First-principles data

Ti₅ON₄ (space group Immm, No. 71) | DFT-r2SCAN | elongation of the equilibrium crystal habit 1.02 | degree of flatness of the equilibrium particle shape 1.02 | surface energy weighted by Wulff facet area fractions 1.42 J/m2 | 5 nm particle formation energy -1.958 eV atom⁻¹ | equilibrium morphology sphericity 0.83
CsNaCdS₂ (space group I4̄m2, No. 119) | DFT-HSE06 | calculated minimum vertical gap between the valence and conduction bands 2.72 eV | calculated E_gap with SO coupling 2.71 eV | theoretical density 3.87 g cm⁻³ | energy relative to the most stable decomposition products 15 meV/atom
Y₈MnAl₇O₂₄ (space group P1̄, No. 2) | r2SCAN0 (remark: the magnetic order is undecided) | magnetic moment 0.10 Bohr magnetons per atom
Ag₂GeO₃ (space group P2₁2₁2₁, No. 19), element: Ag | r2SCAN, initial state alone | average Ag 3d5/2 binding energy in the initial-state approximation 365.95 eV | site-to-site spread (max − min) of Ag 3d5/2 binding energies in the initial-state approximation 0.13 eV
NbW (space group Cmmm, No. 65) | RPBE (remark: −1.61 eV on another face) | RPBE adsorption energy of N -1.88 eV
B20 CoSi | DFT-PBEsol | magnetic moment 0.00 Bohr magnetons per atom
Mg₇NiO₈ (space group P4/mmm, No. 123), neutral O vacancy | r2SCAN+U | total magnetic moment difference (cell with one vacancy minus perfect cell) 0.00 Bohr magnetons
Sr₈Bi₅As (space group I4̄, No. 82) | r2SCAN+rVV10 | theoretical density 6.06 g cm⁻³ | energy relative to the most stable decomposition products 35 meV/atom | cohesive energy of the solid 3.37 eV atom⁻¹ | electronic density of states at the Fermi level N(EF) 0.75 per eV per atom
Hf7ZrO16 (space group I-4m2), interstitial H | the study of a defect (r2SCAN, against HSE06's band edges) | defect formation energy for a midgap Fermi level, minimized over the allowed atomic chemical potentials 1.33 eV
ordered Cd₀.₂Zn₀.₈O (space group I4̄m2, No. 119) | DFT-HSE06 | electron Fermi-surface complexity factor calculated with the HSE06 hybrid functional 1 | effective mass m* of electrons along the axis of smallest mass from the HSE06 hybrid functional 0.24 m_e | maximum eigenvalue of the electron effective mass tensor at the HSE06 level 0.24 m_e | minimum same-k energy spacing from the lowest conduction band to the next near the conduction band minimum in HSE06 2.02 eV | assured Nv*K* for electrons (HSE06) 1 | assured electron DOS mass mde calculated with the HSE06 hybrid functional 0.23 m_e
Mg₂CdSe₃ (space group Cc, No. 9) | r2SCAN with spin-orbit coupling | r²SCAN linear spin-splitting constant α_CBM 0.01 eV Å | Rashba contribution to the spin texture at the conduction band edge (r2SCAN) 0.00 % | valence-band-edge valley splitting calculated with r²SCAN 0.000 meV
Ba₃MoN₃(21̄1̄3) surface (space group R3̄, No. 148) | DFT-r2SCAN | workfunction 2.41 eV
BaBi₂Ta₂O₉(110) surface (space group Cmc2₁, No. 36) | DFT-r2SCAN | ionisation energy 6.03 eV
Sr₃Ir₂Sn₂ (space group Pbcm, No. 57) | DFT-HSE06 | calculated band gap 0.00 eV
CsYHgS3 (space group Cmcm) | HSE06+D3 | calculated minimum vertical gap between the valence and conduction bands 3.12 eV | calculated E_gap with SO coupling 3.10 eV | theoretical density 5.31 g cm⁻³ | energy relative to the most stable decomposition products 10 meV/atom
SnTaO₃ (space group C2, No. 5), S at an interstitial site | a hydrogen-like model (on r2SCAN's band mass) (remark: a hydrogen-like estimate) | donor level below the CBM 0.00 eV | deepest defect transition level, from the nearer of the VBM and CBM 0.00 eV